DFT results

## InTiS<sub>2</sub> [P6<sub>3</sub>/mmc, No. 194]
r2SCAN meta-GGA results
√⟨v_F²⟩: 5.47 10⁵ m/s
intraband plasma frequency for a-axis polarisation: 5.07 eV
b-axis plasma frequency: 5.07 eV
ħω_p,c: 2.26 eV

## Ti<sub>4</sub>GeSi<sub>7</sub> [P-1, No. 2]
r2SCAN meta-GGA results
√⟨v_F²⟩: 4.54 10⁵ m/s
intraband plasma frequency for a-axis polarisation: 3.37 eV
b-axis plasma frequency: 2.44 eV
ħω_p,c: 3.27 eV

## Hf<sub>3</sub>Ti [P-6m2, No. 187]
r2SCAN meta-GGA results
√⟨v_F²⟩: 4.24 10⁵ m/s
intraband plasma frequency for a-axis polarisation: 4.04 eV
b-axis plasma frequency: 4.04 eV
ħω_p,c: 3.38 eV

## Cu<sub>6</sub>Zn<sub>6</sub>Al [I4/mmm, No. 139]
r2SCAN meta-GGA results
√⟨v_F²⟩: 12.50 10⁵ m/s